Calculated properties

ScAlN2 [C2/m] / PBEsol (remark: without LO-TO splitting) / highest zone-center phonon frequency 712 cm-1